Simulation summary

compound	symmetry	system	functional	remark	result
bare Ni(111)	-	ordered monolayer of the phosphonic acid C18H39O3P (R-PO(OH)2 → RPO3H* + ½ H2, R = octadecyl), 3.21 molecules per nm², 1 per cell	rev-vdW-DF2	this kind of calculation missed its lab check; such tilts were far too large	chain tilt angle from the surface normal 56 °
α-AlF3(01-12) at its sixfold site	-	ligand transfer F* + In(CH3)3 → CH3* + InF(CH3)2, which hands CH3 to a top Al atom (originally bonded to 6 F), 1.92 nm² cell	r2SCAN+rVV10	-	bond distance of the new C–Al bond in the final state 1.95 angstrom
amorphous InGaZnO4 with 6.9 OH per nm²	-	band of the bend of OH bonded to Ga and In (mixed with the Hf-O stretch of OH bonded to Hf and In; the lower in wavenumber of 2 such; one mode per cell) at the reacting site before the step O-H* + O-HfCl3* → (O)2HfCl2* + HCl (earlier: HfCl4 binds at O-H and loses Cl as HCl), 1.2 nm² cell	rev-vdW-DF2	not checked against measurements; one small patch, and a learned potential made the glass	IR band intensity per simulation cell (electric field along the surface normal) 1.1 km/mol
gas-phase reaction La(Me-amd)3 + H2O → La(OH)(Me-amd)2 + HMe-amd	-	Me-amd: N,N'-dimethylacetamidinato	transition-state theory on PBE0-D3(BJ)	not checked against measurements; the saddle lies below the separated products; the reactants first form a complex; the barrier from the reactants' complex may be much higher	log10(k_obs/s⁻¹) under pseudo-first-order conditions, 100 Pa co-reactant, 400 °C 6.3
amorphous In-Ga-Zn oxide (In:Ga:Zn = 5:1:3)	-	O atom (bonded to 1 In and 3 Zn at 2.01 to 2.10 Å), defect-free, quenched sample 6	LAK on r2SCAN geometries	such values missed their lab check; a learned potential made the glass	oxygen-17 quadrupolar coupling C_Q 3.57 MHz
hydroxylated α-Al2O3(0001), with 15.3 bridging OH per nm²	-	reaction O-Zr(NMe2)3* + H2O → O-Zr(NMe2)2(OH)* + HNMe2 (co-reactant's ligand exchange; following O-H* + Zr(NMe2)4 → O-Zr(NMe2)3* + HNMe2; the grafted Zr is bonded to one O and two OH of the surface), 1.37 nm² cell	rev-vdW-DF2//r2SCAN+rVV10	not checked against measurements	energy change on reactant adsorption (adsorbed minus separated) -0.67 eV; E(separated products) − E(separated reactants) -0.47 eV; E_rxn at the preferred site among those considered (non-interacting reactants to non-interacting products) -0.79 eV; E(adsorbed products before desorption) − E(separated reactants) -0.73 eV; energy change on desorption of the product molecule (adsorbed → gas) 0.27 eV
germanium replacing one titanium atom 0.6 Å below the C54 TiSi2(131) surface terminated by silicon and titanium	-	germanium atom shifts off its nominal site on relaxing, crystal axes a < b < c	rev-vdW-DF2	this method missed its lab check on pure metals	substitution energy of Ge for Ti relative to bulk Ge and bulk Ti 2.57 eV; energy of the impurity at this site relative to the same kind of site 4.6 Å deep (negative means more stable here) -1.36 eV
zincblende ZnS(110) surface with one H2S adsorbed per surface Zn atom and 1/3 of the molecules dissociated to SH + H	-	band of the S-H stretch of hydrogen-bonded SH2 bonded to Zn (the higher in wavenumber of 2 such; one mode per cell), lateral cell size 1.2 nm²	r2SCAN+rVV10	-	harmonic frequency ω 2259 cm^-1; harmonic frequency ω of the deuterated analog (D for H) 1624 cm^-1
cubic diamond (carbon)	-	B–Ge defect pair (B_{C}–Ge_{C}), charge 0, spin 1/2, about C3v symmetry, nucleus: B with 3 C at 1.54 Å and 1 Ge at 1.86 Å, part of the defect and with the most spin	r2SCAN on HSE06 geometries	-	CQ(¹¹B) 1.96 MHz; Voronoi atomic spin population ρ 0.272 electrons
Ru(10-11) with one Ru atom 2.3 Å below the surface replaced by As	-	-	rev-vdW-DF2	-	Δz of As from the topmost clean-surface atoms (positive outward) -2.27 angstrom; shift of As from its lattice site 0.03 angstrom; As–Ru NN distance 2.60 angstrom; partial charge on As from Bader analysis 0.05 e; maximal displacement magnitude among host atoms 0.06 angstrom
amorphous oxide with a metal composition of In:Ga:Zn = 2:3:1	-	O atom (bonded to 1 In and 2 Ga; 2.80 Å from the defect) at an O vacancy with one H 2.6 Å away (charge -1; as H on metal; the missing O was bonded to 3 In; the metals nearest to the vacant site are In at 1.5 Å, In at 2.0 Å, In at 2.3 Å, Ga at 3.1 Å and Zn at 3.2 Å)	r²SCAN	not checked against measurements; a learned potential made the glass; metals trap two of the electrons, and in HSE06 such forms are almost never as stable as charge +1; without the cell's charged background, about 0.2 eV higher per unit of positive charge; with the core hole its sign may differ	initial-state O 1s binding energy relative to the average for oxygen in the defect-free film -0.08 eV; initial-state O 1s core-level shift (CLS) from the same atom's binding energy in the pristine structure 0.06 eV
amorphous In-Zn oxide (In:Zn = 1:3)	-	O atom (neighbours Zn at 1.92 Å (which has 3 O), Zn at 2.01 Å (4 O), Zn at 2.05 Å (4 O), Zn at 2.07 Å (6 O); 2.24 Å from the defect) at an O vacancy with one H 3.2 Å away (charge -1; as H on metal; the missing O was bonded to 4 Zn; the metals nearest to the vacant site are Zn at 1.5 Å, Zn at 1.6 Å, Zn at 2.0 Å, Zn at 2.7 Å and Zn at 3.2 Å)	HSE06 on r2SCAN geometries	such values missed their lab check; a learned potential made the glass; it may ionize in a larger cell; metals trap two of the electrons, and in HSE06 such forms are almost never as stable as charge +1	oxygen-17 quadrupolar coupling C_Q -2.87 MHz; η (EFG) 0.84
TiN/o-Hf0.5Zr0.5O2/TiN stack in short circuit ((001)-oriented Pca2_1 film, Ti-terminated (111) electrodes)	-	8 cation planes thick, ordered alloy, rock-salt TiN strained to the film, abrupt single-domain model, polarization relative to cubic fluorite, 1/2 O removed per outermost cation at the top interface, polarized away from the top interface	RPBE on r2SCAN+rVV10 geometries	the same calculation in HSE06 missed its lab check; the film became distorted at an interface	n-type Schottky barrier with polarisation pointing towards the interface 0.35 eV
added bromine atom in amorphous Ti37Al27C36	-	mean across supercells, quantum tunneling not included	PBEsol + harmonic transition-state theory on rescaled r2SCAN geometries and vibrations	not checked against measurements; a most stable site has a host atom moved to another place, and a lower one may have been missed; mostly host atoms move at a saddle, so the prefactor is poor; a site's energy may be too low, if the glass itself settled; the chain of hops may not join up in DFT; the glass itself settled at a site, which makes this unsure; for H in metallic glasses such barriers are mostly above the measured ones; a learned potential made the glass; may be off by several orders of magnitude	decadic logarithm of the 25 °C diffusion constant in m²/s -61.5; decadic logarithm of the 100 °C diffusion constant in m²/s -50.6; decadic logarithm of the 400 °C diffusion constant in m²/s -31.2
free-standing (101) slab of polar orthorhombic (Pca21) ZrO2 with 7 cation layers	-	bare slab, polar direction along c	r2SCAN+rVV10	not checked against measurements; includes the effect of the field from its faces' net charge; it may have no barrier to the lower form; only metastable	excess normal force per unit width per face along the 5.06 Å cell edge (positive in tension) -1.87 N/m; excess in-plane normal force per unit width per face perpendicular to the 5.06 Å cell edge (positive in tension) 3.73 N/m; magnitude of the excess shear force per unit length per face along the 5.06 Å cell edge 0.14 N/m
AlCTa2	P63/mmc, #194	substitutional Ni on the Al site	r²SCAN	-	μ(Ni) 0 Bohr magnetons; Ω_rel -1.5 Å3; d_min(Ni-Al) 2.70 angstrom; d_min(Ni-Ta) 2.78 angstrom